Computed values

Calculations on trigonal Zr$_3$CBiN (P-3m1, trigonal) with r²SCAN yield a V$_{zz}$(N) of -0.49 ×10²¹ V/m², a quadrupole asymmetry parameter for nitrogen of 0.00, an absolute value of eQV_zz/h at the nitrogen nucleus of 0.241 MHz and a highest nuclear quadrupole resonance frequency of nitrogen of 0.181 MHz.
Calculations on tetragonal LaNiRhAl$_2$ (P4/nmm, tetragonal) with r²SCAN yield a reflectance at a wavelength of 450 nm of 56 %, a reflectance at a wavelength of 550 nm of 58 %, a reflectance at a wavelength of 633 nm of 55 % and a reflectance at a wavelength of 650 nm of 55 %.
With r²SCAN, we obtain for Sr4Ca3Zn (P4/mmm) a distance between the nearest strontium and zinc atoms of 3.39 Å, a first-neighbor distance r(Sr–Sr) of 3.70 Å and a first-neighbor distance r(Ca–Ca) of 4.02 Å.
With HSE06, we obtain for Cs3K3CaBr8 (R-3m) a theoretical lowest direct bandgap of 5.58 eV, a theoretical SOC-corrected band gap of 5.41 eV and a theoretical direct band gap with SOC of 5.41 eV.